Computed values

crystal; symmetry; case; functional; surface energy γ [J/m2]
Nb5Mo4Ru; No. 123; (110) slab, 6.8 Å film; r2SCAN; 2.81
Pd13Sn2; No. 2; (100) slab, 9.0 Å film; r2SCAN; 1.60